DFT results

HSE06 hybrid DFT run on alpha′-Ag3In (space group Pm-3m), ε_[111] = -1%, uniaxial finished: density of states within about 0.2 eV of the Fermi level = 0.244 states/eV per atom, mean Fermi velocity = 14.25 10⁵ m/s